Simulation summary

Ca₂NiRuSn₄ (Amm2, no. 38) was studied in r2SCAN meta-GGA, where its unscreened free-carrier plasma energy ħω_p equals 3.62 eV, its lowest unscreened intraband plasma energy over electric-field directions equals 3.07 eV, its energy of the lowest plasmon mode equals 14.65 eV, its solar absorptance at zero transmittance equals 46 %, its luminous transmittance of a 10 nm thick film equals 28 % and its width of the hyperbolic region equals 0.00 eV. La₂Pd₃AuSn₄ (P4̄m2, no. 115) was studied in r2SCAN meta-GGA, where its unscreened free-carrier plasma energy ħω_p equals 4.84 eV, its lowest unscreened intraband plasma energy over electric-field directions equals 4.25 eV, its energy of the lowest plasmon mode equals 11.80 eV, its plasmonic quality factor −ε1/ε2 at 633 nm equals 0.30, its solar absorptance at zero transmittance equals 43 % and its luminous transmittance of a 10 nm thick film equals 37 %. Within r2SCAN meta-GGA, Ta₂Nb₂In (C2/m, no. 12) is found to have an unscreened free-carrier plasma energy ħω_p of 3.47 eV, a lowest unscreened intraband plasma energy over electric-field directions of 3.33 eV, an energy of the lowest plasmon mode of 19.59 eV, a solar absorptance at zero transmittance of 40 %, a luminous transmittance of a 10 nm thick film of 18 % and a width of the hyperbolic region of 0.00 eV. CaScNi₂Si₄ (Amm2, no. 38) was studied in r2SCAN meta-GGA, where its unscreened free-carrier plasma energy ħω_p equals 4.75 eV, its lowest unscreened intraband plasma energy over electric-field directions equals 3.55 eV, its energy of the lowest plasmon mode equals 16.86 eV, its solar absorptance at zero transmittance equals 47 %, its luminous transmittance of a 10 nm thick film equals 28 % and its width of the hyperbolic region equals 0.00 eV.